Computed values

AgAsSe (Pnma), (100) surface plane / r²SCAN+rVV10 / vacuum work function: 4.71 eV
BeFeMn₂ (Imm2), (100) surface plane / r2SCAN meta-GGA / vacuum work function: 3.97 eV
MnRu3 (P63/mmc), (10-10) surface / r2SCAN meta-GGA / vacuum work function: 4.61 eV
Mn₅Si₃C (P6₃/mcm), (21-32) surface plane / r2SCAN meta-GGA / vacuum work function: 4.40 eV